* LaPd6Si3 in P63/m, no. 176: r2SCAN formation energy -0.79 eV/atom